| compound | symmetry | method | lowest zone-centre optic mode frequency (negative when imaginary) [cm-1] |
|---|---|---|---|
| InGaSbAs | #25 | PET-OMat-S (machine-learned potential) | 49.29 |